First-principles data

| Crystal | Space group | Case | Theory | Remark | Result |
|---|---|---|---|---|---|
| Al3BN2P2 | No. 156 | neutral phosphorus vacancy (3-fold site), supercell of 32 atoms | LDA | - | average DOS within approximately ±0.4 eV of the Fermi level 0.123 states/eV per atom |
| Sr3Pd4Sb4 | No. 71 | neutral palladium vacancy (3-fold site), supercell of 33 atoms | TM | - | average DOS within approximately ±0.4 eV of the Fermi level 0.487 states/eV per atom |
| CaIn2Bi | No. 123 | neutral calcium vacancy, supercell of 32 atoms | PBEsol | doubtful | average DOS within approximately ±0.4 eV of the Fermi level 0.468 states/eV per atom |
| CaYPt4Sn2 | No. 187 | silver substituting for platinum (next to 3 Ca, 4 Pt, 3 Sn and 1 Y), 1 out of 16 | rev-vdW-DF2 | - | average DOS within approximately ±0.4 eV of the Fermi level 0.475 states/eV per atom |
| Au2In | No. 36 | cadmium substituting for indium, 1 out of 12 | HSE06 | - | average DOS within approximately ±0.4 eV of the Fermi level 0.244 states/eV per atom |
| V5Al2C3 | R-3m | - | r2SCAN+D3(BJ)-ATM | - | average DOS within approximately ±0.4 eV of the Fermi level 0.480 states/eV per atom |
| Ba3Au | No. 63 | - | MS-B86bl | - | average DOS within approximately ±0.4 eV of the Fermi level 1.225 states/eV per atom |
| Fr2HgF6 | No. 225 | neutral francium vacancy, supercell of 36 atoms | MS-PBEl | doubtful: the average over energy may be far from the value at the Fermi level itself, and can even change the other way | average DOS within approximately ±0.4 eV of the Fermi level 0.635 states/eV per atom |
| TiNbW4N6 | No. 25 | sulfur substituting for nitrogen (site 1 of 4), 1 out of 12 | r2SCAN | - | average DOS within approximately ±0.4 eV of the Fermi level 0.422 states/eV per atom |
| Zr2Rh3Si | No. 166 | - | PBEsol | - | average DOS within approximately ±0.4 eV of the Fermi level 0.705 states/eV per atom |
| CaMg5Ga2 | No. 71 | silicon substituting for gallium, 1 out of 6 | LDA | - | average DOS within approximately ±0.4 eV of the Fermi level 0.372 states/eV per atom |
| barium hexafluororhodate(IV) | No. 166 | - | PBEsol | - | average DOS within approximately ±0.4 eV of the Fermi level 0.635 states/eV per atom; degree of spin polarisation around E_F -57.88 %; highest spin moment of any atom 0.578 Bohr magnetons |
| Ta3CrSe8 | No. 187 | neutral helium at an interstitial site, supercell of 36 atoms | r2SCAN+rVV10 | not the ground state | average DOS within approximately ±0.4 eV of the Fermi level 0.410 states/eV per atom; degree of spin polarisation around E_F 15.39 %; total magnetic moment per cell 8.374 Bohr magnetons; highest spin moment of any atom 2.823 Bohr magnetons |
| Sr2Ir3Rh | No. 166 | - | optB88-vdW | - | average DOS within approximately ±0.4 eV of the Fermi level 1.049 states/eV per atom |
| K2VFCl4 | No. 123 | neutral potassium vacancy, supercell of 32 atoms | vdW-DF-cx | - | average DOS within approximately ±0.4 eV of the Fermi level 0.467 states/eV per atom; degree of spin polarisation around E_F 100 %; total magnetic moment per cell 7 Bohr magnetons; highest spin moment of any atom 1.674 Bohr magnetons |
| NiAs-type niobium monosulfide | - | antimony substituting for niobium, 1 out of 24 | HISS | - | average DOS within approximately ±0.4 eV of the Fermi level 0.456 states/eV per atom |
| Hf3ZrSe7Te | P3m1 | neutral Se vacancy (site 5 of 7), 36-atom cell | HSEsol | - | average DOS within approximately ±0.4 eV of the Fermi level 0.255 states/eV per atom |
| BaYP2O8 | P-3m1 | Cl substituting for O (1-fold site), 1 in 24 | vdW-DF3-opt2 | - | average DOS within approximately ±0.4 eV of the Fermi level 0.666 states/eV per atom |
| vanadium digermanide | No. 139 | neutral oxygen at an interstitial site, supercell of 27 atoms | r2SCAN | - | average DOS within approximately ±0.4 eV of the Fermi level 0.449 states/eV per atom |
| Pd5Bi2 | No. 2 | neutral palladium vacancy (site 2 of 4), supercell of 28 atoms | EV93 | - | average DOS within approximately ±0.4 eV of the Fermi level 0.489 states/eV per atom |
| Sr2PdZn3Ga4 | No. 21 | aluminum substituting for gallium (site 2 of 3), 1 out of 12 | r2SCAN | - | average DOS within approximately ±0.4 eV of the Fermi level 0.394 states/eV per atom |
| 1T-zirconium ditelluride | - | - | r2SCAN+rVV10 | - | average DOS within approximately ±0.4 eV of the Fermi level 0.239 states/eV per atom |
| Sc2NiGa | P4/mmm | - | HSE06 | - | average DOS within approximately ±0.4 eV of the Fermi level 0.437 states/eV per atom |
| V3C2 | Cmcm | - | HSE06 | - | average DOS within approximately ±0.4 eV of the Fermi level 0.345 states/eV per atom |